DFT results

Compound; Space group; Case; Theory; Remark; Result
Si₃H₈* → SiH₃SiH₂SiH₂* + H* step on Si-terminated TaSi₂(101̄2) at a N(CH₃)₂ precoverage of 3.9 nm⁻²; -; slab area 1.53 × 10⁻¹⁴ cm² per cell; harmonic transition-state theory on RPBE//rev-vdW-DF2; "the surface itself rearranges; the layer rearranges into a higher form than its reference, and a lower one may exist; an adsorbed state may be short-lived"; log10 of the reverse rate constant in s⁻¹ at 300 °C, per site at unit coverages 3.1
the gas-phase silylation BBr3 + SiH2Cl2 → BBr2SiHCl2 + HBr; -; -; ωB97X-D3(BJ); -; "B-Si bond length in the first product (bond formed by the reaction) 2.00 Å; MBO(B–Si) for the new bond in the first product 0.89; partial atomic charge (Hirshfeld) on B in product 1 0.02 e; H-Br bond length in the second product (bond formed by the reaction) 1.42 Å; MBO of the newly formed H–Br bond in product 2 0.99"
TiB₂; #191; bound Cl–vacancy pair, with the vacancy on the Ti site,, Cl with 6 B and 2 Ti neighbors; r²SCAN+rVV10 on rescaled r²SCAN geometries; not checked against measurements; "vacancy trapping energy of interstitial chlorine neglecting zero-point energy (positive when trapping is favorable) 6.86 eV; trapping energy of interstitial chlorine at the vacancy (positive if trapping is favourable, including r2SCAN zero-point energy) 6.91 eV"
SiC; #216; substitutional N on the C site at a perfect screw dislocation, Burgers vector 1/2⟨110⟩, line along ⟨110⟩, core structure: glide set, reconstructed with a double period, one defect per 12.3 Å of line; r2SCAN; not checked against measurements; charge transition level ε(+1/0) at the dislocation core, relative to the bulk VBM 0.81 eV